First-principles data

DFT-r2SCAN gives Ru₂PrGe₂ in I4/mmm a phonon energy at 50% accumulation of the 77 K electrical resistivity of 12 meV. DFT-r2SCAN gives ScGeSe in P4/nmm a phonon energy at 50% accumulation of the 77 K electrical resistivity of 14 meV. DFT-r2SCAN predicts that InP₃ in R-3m has a phonon energy at 50% accumulation of the 77 K electrical resistivity of 8.8 meV. DFT-r2SCAN predicts that Nb2GaC MAX phase in P63/mmc has a phonon energy at 50% accumulation of the 77 K electrical resistivity of 15 meV. DFT-r2SCAN gives SnZn₂Rh₃ in P-3m1 a phonon energy at 50% accumulation of the 77 K electrical resistivity of 14 meV. DFT-r2SCAN gives InCuLa in P-62m a phonon energy at 50% accumulation of the 77 K electrical resistivity of 9.3 meV. DFT-r2SCAN predicts that Rh2Si in Pnma has a phonon energy at 50% accumulation of the 77 K electrical resistivity of 15 meV. DFT-r2SCAN gives Ta3Sn in Pm-3n a phonon energy at 50% accumulation of the 77 K electrical resistivity of 9.2 meV. DFT-r2SCAN gives TiTaC2 in R-3m a phonon energy at 50% accumulation of the 77 K electrical resistivity of 17 meV. DFT-r2SCAN gives Sn₆Ru₄Y in I-42m a phonon energy at 50% accumulation of the 77 K electrical resistivity of 10 meV. PBEsol + spin-orbit coupling gives Sn₂CuZr in P4/nmm a phonon energy at 50% accumulation of the 77 K electrical resistivity of 11 meV. PBEsol + spin-orbit coupling predicts that PtSbS in P2₁3 has a phonon energy at 50% accumulation of the 77 K electrical resistivity of 9.7 meV. DFT-r2SCAN predicts that SnPdLa in P-62m has a phonon energy at 50% accumulation of the 77 K electrical resistivity of 10 meV. DFT-r2SCAN predicts that Pd2In3 in P-3m1 has a phonon energy at 50% accumulation of the 77 K electrical resistivity of 11 meV. DFT-r2SCAN gives Mg3Rh4Si in I4/mmm a phonon energy at 50% accumulation of the 77 K electrical resistivity of 16 meV. PBEsol + spin-orbit coupling predicts that TiHfN₂ in I4₁/amd has a phonon energy at 50% accumulation of the 77 K electrical resistivity of 18 meV. DFT-r2SCAN gives CuIrBa₂ in R3m a phonon energy at 50% accumulation of the 77 K electrical resistivity of 8.2 meV. DFT-r2SCAN gives MoZrP in P-62m a phonon energy at 50% accumulation of the 77 K electrical resistivity of 21 meV. PBEsol + spin-orbit coupling gives InPtLi₂ in F-43m a phonon energy at 50% accumulation of the 77 K electrical resistivity of 6.2 meV. DFT-r2SCAN predicts that TiZr₃N₄ in R-3m has a phonon energy at 50% accumulation of the 77 K electrical resistivity of 20 meV. DFT-r2SCAN gives Zn₂CuNi in P4/mmm a phonon energy at 50% accumulation of the 77 K electrical resistivity of 14 meV. DFT-r2SCAN gives Ni₂SrSi in Pmmn a phonon energy at 50% accumulation of the 77 K electrical resistivity of 17 meV. DFT-r2SCAN gives antiperovskite InNd₃N a phonon energy at 50% accumulation of the 77 K electrical resistivity of 11 meV. DFT-r2SCAN gives InZr₂N in R-3m a phonon energy at 50% accumulation of the 77 K electrical resistivity of 16 meV. PBEsol + spin-orbit coupling predicts that RuZr₆Te₂ in P-62m has a phonon energy at 50% accumulation of the 77 K electrical resistivity of 12 meV. DFT-r2SCAN predicts that Ag₂Pd₃Sr in P6/mmm has a phonon energy at 50% accumulation of the 77 K electrical resistivity of 7.1 meV. DFT-r2SCAN gives TiAsTe in Immm a phonon energy at 50% accumulation of the 77 K electrical resistivity of 15 meV. DFT-r2SCAN gives Sc5Sb4Te in I4/m a phonon energy at 50% accumulation of the 77 K electrical resistivity of 16 meV. DFT-r2SCAN predicts that Sn₃Ba in P6₃/mmc has a phonon energy at 50% accumulation of the 77 K electrical resistivity of 6.6 meV. DFT-r2SCAN gives GaCu₂LaSi in P4/nmm a phonon energy at 50% accumulation of the 77 K electrical resistivity of 12 meV. PBEsol + spin-orbit coupling predicts that C49 HfSi₂ has a phonon energy at 50% accumulation of the 77 K electrical resistivity of 16 meV. PBEsol + spin-orbit coupling gives 1T-SiTe₂ a phonon energy at 50% accumulation of the 77 K electrical resistivity of 7.4 meV.